Computed values

When Mg2KPTe in C2/m is calculated with DFT-r2SCAN, the net spin moment is 0.00 μB per atom.
When InKTe2 in I4/mcm is calculated with r²SCAN+rVV10, the net spin moment is 0.00 μB per atom.
We ran B3LYP on CdZnO2 in P3m1 and found that its net spin moment is 0.00 μB per atom.
When HgTa2C in P-3m1 is calculated with DFT-PBEsol, the net spin moment is 0.00 μB per atom.
When HfNb3C3 in Pm-3m is calculated with DFT-r2SCAN, the net spin moment is 0.00 μB per atom.
We ran DFT-r2SCAN on Sn3Pt4Th6 in I4/mcm and found that its net spin moment is 0.00 μB per atom.
When HfSc3C2 in P-3m1 is calculated with DFT-r2SCAN (remark: the magnetic order is undecided), the net spin moment is 0.17 μB per atom.
We ran DFT-r2SCAN on CdIn3GeN5 in P21 and found that its net spin moment is 0.00 μB per atom.